With HSE06, we obtain for Nb substituting for Hf in a sheet of HfTiS4 (1 in 6) a workfunction of 5.68 eV.
With HSE06, we obtain for SnSi8C (R3m) (remark: doubtful: it includes the strain energy of another functional's geometry) a ΔHf of 0.32 eV per atom.
With LDA, we obtain for the (110) surface of MnCu2Al Heusler alloy (Fm-3m) (4.1 Å film) (remark: doubtful) a spin polarization near EF of -6.09 %.
Calculations on Ba₄O₃ (#166) with vdW-DF2 yield an electronic density of states near the Fermi level (within about 0.4 eV) of 0.500 states/eV per atom.
With r2SCAN, we obtain for S-site Se (site 2 of 3) in Cr₅S₈ (#12) (1 in 16) (remark: not the ground state) a cell parameter a of 11.19 angstrom, a b of 6.887 angstrom, a c of 8.109 angstrom, an avg. dopant–NN distance (3 neighbors) of 2.448 angstrom and a relative variation of the volume per atom of 0.669 %.
Calculations on neutral Se on the Te site (site 4 of 5) in Zn₆SeTe₅ (#8) (36-atom cell) with HSE06 yield a calculated maximum gap around the Fermi energy of 1.803 eV and a calculated highest occupied to lowest unoccupied eigenvalue gap of 1.803 eV.
Calculations on ZrIn₆ (#225) with r2SCAN yield a cell parameter a of 8.905 angstrom.
With r2SCAN, we obtain for the neutral Ir vacancy (site 2 of 3) in La₂Ir₄CuGa₃ (#115) (30-atom cell) an avg. 1NN radial relaxation around the defect (+ outward, − inward) of -0.123 angstrom and a max. displacement of host atoms of 0.148 angstrom.